hexagonal Al4TiLa (space group P6/mmm), (11-20) face, 6.7 Å thick layer | r²SCAN | work function Φ: 3.9 eV
monoclinic CuAgHf4 (space group C2/m), (100) face, 22.7 Å thick layer | LDA | work function Φ: 3.6 eV
orthorhombic NiPdSi2 (space group Pmn2_1), (100) face, 8.5 Å thick layer | PBEsol | work function Φ: 4.8 eV
tetragonal Co2CaAs2 (space group I4/mmm), (101) face, 11.0 Å thick layer | PBEsol | work function Φ: 4.6 eV
monoclinic MoTiSi2 (space group P2_1/m), (010) face, 4.0 Å thick layer | PBEsol | work function Φ: 4.4 eV
AgAl6 (space group C2/m), (100) surface, 4.3 Å film | PBE | work function Φ: 4.4 eV
orthorhombic TaTiSi4 (space group F222), (110) face, 4.1 Å thick layer | r²SCAN | work function Φ: 4.0 eV
D022-ordered Ni3Cr, (100) face, 3.5 Å thick layer | PBEsol (remark: not the ground state) | work function Φ: 4.9 eV
δ′-NbN (space group P63/mmc), (11-20) surface, 8.9 Å film | PBEsol | work function Φ: 4.0 eV; vs observed: NbN (phase not stated): work function = 3.92 eV
CuCrSe2 (space group R3m), (11-20) surface, 7.4 Å film | PBEsol | work function Φ: 4.8 eV
monoclinic NiPt2Co4 (space group C2/m), (100) face, 4.2 Å thick layer | PBEsol | work function Φ: 4.9 eV
rhombohedral TaSTe (space group R3m), freestanding sheet, 4-layer-thick film | rVV10 (remark: doubtful) | work function Φ: 5.0 eV
orthorhombic BaPd2SbBi (space group Pmm2), (010) face, 12.2 Å thick layer | r²SCAN | work function Φ: 3.8 eV
MgZnSe2 (space group P4/mmm), (110) surface, 13.6 Å film | PBEsol (remark: doubtful: the k-mesh, or the interpolation on it, may be too coarse) | work function Φ: 5.1 eV
monoclinic Ni3Pd2 (space group C2/m), (100) face, 7.4 Å thick layer | PBE | work function Φ: 4.9 eV
monoclinic PdTiSi2 (space group P2_1/m), (010) face, 3.5 Å thick layer | PBEsol | work function Φ: 4.6 eV